Simulation summary

Q: What does DFT-PBE give for Cs2NiSb2 in Cmcm?
A: The enthalpy of formation is -0.35 eV atom⁻¹.

Q: What does PBE+D4 give for Au2Al in P63/mmc?
A: The enthalpy of formation is -0.28 eV atom⁻¹.
In experiments on Au2Al (γ), the formation enthalpy is -104.7 kJ/mol.

Q: What does DFT-r2SCAN give for PbMg2SeTe2 in Imm2?
A: The enthalpy of formation is -0.86 eV atom⁻¹.

Task: estimate the PW91 result for HgMnSe2 in R3m.
Answer: enthalpy of formation -0.26 eV atom⁻¹

Q: What does rSCAN give for SnGe4C in P3m1 (remark: doubtful: it includes the strain energy of another functional's geometry)?
A: The enthalpy of formation is 0.55 eV atom⁻¹.

Task: estimate the PBE+U result for Gd2RuNi2B6 in Cmmm.
Answer: enthalpy of formation -0.49 eV atom⁻¹

Task: estimate the PET-MAD-S 1.6 (machine-learned potential) result for BaSrMg4Sb4 in P-3m1.
Answer: enthalpy of formation -0.96 eV atom⁻¹

Task: estimate the MACE-MPA-0 (machine-learned potential) result for Nb3Au in Pm-3n.
Answer: enthalpy of formation -0.10 eV atom⁻¹

Q: What does PBE+D3(BJ) give for ordered FeS0.25Te0.75 in Pmm2?
A: The enthalpy of formation is -0.15 eV atom⁻¹.

Q: What does PBE+D3(BJ) give for HgBe3S4 in P3m1 (remark: doubtful: it includes the strain energy of another functional's geometry)?
A: The enthalpy of formation is -0.80 eV atom⁻¹.

Q: What does DFT-PBE give for K2LaLuS4 in C2/m?
A: The enthalpy of formation is -1.88 eV atom⁻¹.

Task: estimate the RPBE result for Nb8Ni2SnSi in P422 (remark: doubtful: it includes the strain energy of another functional's geometry).
Answer: enthalpy of formation -0.15 eV atom⁻¹

Q: What does SCAN give for Rb2PbCl6 in Fm-3m?
A: The enthalpy of formation is -1.54 eV atom⁻¹.
When it is measured, the formation enthalpy is -1293 kJ/mol (single crystal, 298 K).

Q: What does DFT-PBEsol give for PdPt3S3Te in Pm?
A: The enthalpy of formation is -0.33 eV atom⁻¹.

Task: estimate the revPBE result for WGeO4 in Pnna (remark: doubtful: it includes the strain energy of another functional's geometry).
Answer: enthalpy of formation -1.66 eV atom⁻¹

Q: What does DFT-PBEsol give for W3TaGeSi7 in Imm2?
A: The enthalpy of formation is -0.40 eV atom⁻¹.

Q: What does MS2 give for LiHS in Pmc21 (remark: doubtful: it includes the strain energy of another functional's geometry)?
A: The enthalpy of formation is -0.86 eV atom⁻¹.
Experimentally, LiHS (phase not stated) has a formation enthalpy of -254.4 kJ/mol.

Task: estimate the DFT-r2SCAN result for KTlAl2F8 in Cmmm (remark: doubtful: it includes the strain energy of another functional's geometry).
Answer: enthalpy of formation -3.47 eV atom⁻¹

Q: What does MACE-MPA-0 (machine-learned potential) give for ZrMoTe4 in P2/m (remark: doubtful: it includes the strain energy of another functional's geometry)?
A: The enthalpy of formation is -0.50 eV atom⁻¹.

Q: What does PBE+U give for Sr3PdVO6 in R-3c?
A: The enthalpy of formation is -2.43 eV atom⁻¹.

Task: estimate the DFT-r2SCAN result for Ta5WN6 in Pmm2.
Answer: enthalpy of formation -1.16 eV atom⁻¹

Task: estimate the MACE-MPA-0 (machine-learned potential) result for CuAgGeO3 in Pmm2.
Answer: enthalpy of formation -0.95 eV atom⁻¹

Q: What does DFT-PBEsol give for IrCu in Pm-3m?
A: The enthalpy of formation is 0.32 eV atom⁻¹.

Q: What does DFT-PBEsol give for Sr2YNbO6 in P4/mmm?
A: The enthalpy of formation is -3.04 eV atom⁻¹.